First-principles data

Q: What does mBEEF give for a neutral Cu vacancy in Au1 Cu2 In1 S4 (I-42m, #121) (supercell of 32 atoms) (remark: doubtful: the average over energy may be far from the value at the Fermi level itself, and can even change the other way)?
A: The DOS within ~0.4 eV of E_F is 0.622 states/eV per atom.

Q: What does DFT (r2SCAN) give for Sc2 Zn2 Zr3 (R3m, #160)?
A: The DOS within ~0.4 eV of E_F is 0.663 states/eV per atom.

Q: What does r²SCAN+D3(BJ) give for Li substituting for Ta (site 1 of 2) in 4Hb-TaSe2 (P63/mmc, #194) (substitution level 1/12)?
A: The DOS within ~0.4 eV of E_F is 0.528 states/eV per atom.

Task: estimate the r²SCAN+rVV10 result for a neutral Co vacancy (next to 12 Co) in TaCo7 (Fm-3m) (32-atom cell).
Answer: DOS within ~0.4 eV of E_F 0.690 states/eV per atom, spin polarization near E_F -74.35 % and largest atomic spin magnetic moment 2.082 Bohr magnetons

Task: estimate the optPBE-vdW result for Se2 Te3 Y6 (C2/m, #12).
Answer: DOS within ~0.4 eV of E_F 0.639 states/eV per atom

Task: estimate the DFT (r2SCAN) result for Ge substituting for Ga (site 1 of 3) in Fe1 Ga1 (R-3m, #166) (substitution level 1/13).
Answer: DOS within ~0.4 eV of E_F 0.475 states/eV per atom, spin polarization near E_F -56.33 %, total spin magnetic moment of the cell 29.22 Bohr magnetons and largest atomic spin magnetic moment 2.555 Bohr magnetons

Q: What does hybrid DFT (HSE06) give for Zn substituting for In (site 2 of 3) in Hf6 In5 Sb1 (Cmmm, #65) (substitution level 1/15)?
A: The DOS within ~0.4 eV of E_F is 0.479 states/eV per atom.

Q: What does hybrid DFT (HSE06) give for Sc substituting for Ca in SrCaRh2Ge2 (P4mm) (1 in 4)?
A: The DOS within ~0.4 eV of E_F is 0.422 states/eV per atom.